Simulation summary

Task: estimate the LDA result for a 3-layer MoS2 slab with the stacking sequence AbA-CaC-AbA (sites lettered from the bottom, anions in capitals, doped by two symmetric gates, carriers at 300 K, atoms held fixed) (remark: not checked against measurements).
Answer: fraction of the 2DEG in layer 1 from the bottom at sheet density n_s = 1×10¹³ cm⁻² 0.23, fraction of the 2DEG in layer 2 from the bottom at sheet density n_s = 1×10¹³ cm⁻² 0.54, fraction of the 2DEG in layer 3 from the bottom at sheet density n_s = 1×10¹³ cm⁻² 0.23, fraction of the 2DEG in layer 1 from the bottom at sheet density n_s = 3×10¹³ cm⁻² 0.25, fraction of the 2DEG in layer 2 from the bottom at sheet density n_s = 3×10¹³ cm⁻² 0.49 and fraction of the 2DEG in layer 3 from the bottom at sheet density n_s = 3×10¹³ cm⁻² 0.25

Task: estimate the rev-vdW-DF2 with spin-orbit coupling result for a 3-layer stack of WS2 in AbA BcB CaC stacking (sites lettered from the bottom, anions in capitals, doped by two symmetric gates, carriers at 300 K, atoms held fixed) (remark: not checked against measurements).
Answer: fraction of the 2DEG in layer 1 from the bottom at sheet density n_s = 1×10¹³ cm⁻² 0.42, fraction of the 2DEG in layer 2 from the bottom at sheet density n_s = 1×10¹³ cm⁻² 0.41, fraction of the 2DEG in layer 3 from the bottom at sheet density n_s = 1×10¹³ cm⁻² 0.17, fraction of the 2DEG in layer 1 from the bottom at sheet density n_s = 3×10¹³ cm⁻² 0.40, fraction of the 2DEG in layer 2 from the bottom at sheet density n_s = 3×10¹³ cm⁻² 0.37 and fraction of the 2DEG in layer 3 from the bottom at sheet density n_s = 3×10¹³ cm⁻² 0.23

Q: What does LDA give for a 3-layer WSe2 slab with the stacking sequence AbA-CaC-AbA (sites lettered from the bottom, anions in capitals, doped by two symmetric gates, carriers at 300 K, atoms held fixed) (remark: not checked against measurements)?
A: The fraction of the 2DEG in layer 1 from the bottom at sheet density n_s = 1×10¹³ cm⁻² is 0.24, the fraction of the 2DEG in layer 2 from the bottom at sheet density n_s = 1×10¹³ cm⁻² is 0.52, the fraction of the 2DEG in layer 3 from the bottom at sheet density n_s = 1×10¹³ cm⁻² is 0.24, the fraction of the 2DEG in layer 1 from the bottom at sheet density n_s = 3×10¹³ cm⁻² is 0.26, the fraction of the 2DEG in layer 2 from the bottom at sheet density n_s = 3×10¹³ cm⁻² is 0.47 and the fraction of the 2DEG in layer 3 from the bottom at sheet density n_s = 3×10¹³ cm⁻² is 0.26.

Q: What does rev-vdW-DF2 give for a 3-layer stack of H-MoTe2 in AbA CaC AbA stacking (sites lettered from the bottom, anions in capitals, doped by two symmetric gates, carriers at 300 K, atoms held fixed) (remark: not checked against measurements)?
A: The fraction of the 2DEG in layer 1 from the bottom at sheet density n_s = 1×10¹³ cm⁻² is 0.24, the fraction of the 2DEG in layer 2 from the bottom at sheet density n_s = 1×10¹³ cm⁻² is 0.53, the fraction of the 2DEG in layer 3 from the bottom at sheet density n_s = 1×10¹³ cm⁻² is 0.24, the fraction of the 2DEG in layer 1 from the bottom at sheet density n_s = 3×10¹³ cm⁻² is 0.26, the fraction of the 2DEG in layer 2 from the bottom at sheet density n_s = 3×10¹³ cm⁻² is 0.48 and the fraction of the 2DEG in layer 3 from the bottom at sheet density n_s = 3×10¹³ cm⁻² is 0.26.

Task: estimate the r2SCAN+rVV10 result for a nanosheet of InSe with 3 quadruple layers arranged as AbbA BccB CaaC (sites lettered from the bottom, anions in capitals, doped by two symmetric gates, carriers at 300 K, atoms held fixed) (remark: not checked against measurements).
Answer: fraction of the 2DEG in layer 1 from the bottom at sheet density n_s = 1×10¹³ cm⁻² 0.30, fraction of the 2DEG in layer 2 from the bottom at sheet density n_s = 1×10¹³ cm⁻² 0.38, fraction of the 2DEG in layer 3 from the bottom at sheet density n_s = 1×10¹³ cm⁻² 0.32, fraction of the 2DEG in layer 1 from the bottom at sheet density n_s = 3×10¹³ cm⁻² 0.32, fraction of the 2DEG in layer 2 from the bottom at sheet density n_s = 3×10¹³ cm⁻² 0.34 and fraction of the 2DEG in layer 3 from the bottom at sheet density n_s = 3×10¹³ cm⁻² 0.34